Computed values

Calculations on an isolated sheet of α-SnO (3 layers) with DFT (PBEsol) yield an EA of 3.79 eV. In experiments on SnO (P4/nmm), the electron affinity is 3.8 eV (printed film about 4 nm thick, UPS).
With hybrid DFT (HSE06), we obtain for an isolated sheet of trigonal ordered GaSe0.5S0.5 (P3m1, No. 156) (2 layers) an EA of 3.47 eV.
With rev-vdW-DF2, we obtain for an isolated sheet of monoclinic GaInSSe (Cm, No. 8) (2 layers) (remark: doubtful) an EA of 4.76 eV.
With DFT (r2SCAN), we obtain for the (100) surface of PbSn4Se5 (I4/mmm) (8.5 Å film) an EA of 3.63 eV.
With DFT (r2SCAN), we obtain for a (100)-oriented surface of costibite (CoSbS) (3.6 Å film) an EA of 4.62 eV.
Calculations on an isolated sheet of trigonal HfSSe (P3m1, No. 156) (3 layers) with DFT (LDA) (remark: doubtful) yield an EA of 5.33 eV.
Calculations on an isolated sheet of HfSe2 with r2SCAN+rVV10 yield an EA of 4.93 eV.
With DFT (LDA), we obtain for the (11-20) surface of Ga2AlP3 (P3m1) (3.9 Å film) an EA of 3.97 eV.
With DFT (PBEsol), we obtain for the (11-20) surface of LaYO3 (P-3m1) (7.6 Å film) an EA of 1.35 eV.
Calculations on a neutral Al monovacancy in a sheet of Al2BN3 (24-atom cell) with DFT (PBE) yield an EA of 4.82 eV.
With HSE06@PBE, we obtain for a CsCl-type TlI(110) slab (Pm-3m, No. 221) (5.9 Å film) an EA of 3.38 eV. When TlI (Cmcm) is measured, the electron affinity is 3 eV (p-type).
With DFT (PBEsol), we obtain for an orthorhombic ZrSrO3(100) slab (Pnma, No. 62) (11.6 Å film) an EA of 2.33 eV.
Calculations on a sheet of Sb2Se2Te (R3m) (1 layer) with PBE0@PBE (remark: doubtful) yield an EA of 4.27 eV.
Calculations on an orthorhombic Zn2SiO4(010) slab (Pbam, No. 55) (9.4 Å film) with DFT (r2SCAN) yield an EA of 3.16 eV.
Calculations on an orthorhombic GaLiS2(010) slab (Pna21, No. 33) (3.9 Å film) with optB88-vdW yield an EA of 3.75 eV.
With SCAN, we obtain for an isolated sheet of ordered Al0.75Ga0.25Te an EA of 3.48 eV.